Within r2SCAN+rVV10, amorphous Sb50Se50 (at.%) (remark: a learned potential made the glass) is found to have a harmonic specific heat at 500 K of 0.246 J g⁻¹ K⁻¹ and a harmonic specific heat at 600 K of 0.247 J g⁻¹ K⁻¹.
amorphous As5Sb25Te45S25 was studied in r2SCAN+rVV10 (remark: a learned potential made the glass), where its harmonic specific heat at 500 K equals 0.246 J g⁻¹ K⁻¹ and its harmonic specific heat at 600 K equals 0.247 J g⁻¹ K⁻¹.
Within r2SCAN+rVV10, amorphous La54Y24Al22 oxynitride with 48% N (remark: a learned potential made the glass) is found to have a harmonic specific heat at 100 K of 0.176 J g⁻¹ K⁻¹, a harmonic specific heat at 150 K of 0.250 J g⁻¹ K⁻¹, a harmonic specific heat at 200 K of 0.304 J g⁻¹ K⁻¹, a harmonic specific heat at 250 K of 0.341 J g⁻¹ K⁻¹, a harmonic specific heat at room temperature of 0.368 J g⁻¹ K⁻¹ and a harmonic specific heat at 400 K of 0.401 J g⁻¹ K⁻¹.
Within r2SCAN+rVV10, amorphous Al83Hf17 oxynitride with 43% N (remark: a learned potential made the glass) is found to have a dielectric constant (electronic part) of 3.84 and a static dielectric constant of 11.6.